Computed values

## Ga3BN2P2 (space group P3m1)
HSE12s results
density of states within about 0.4 eV of the Fermi level: 0.032 states/eV per atom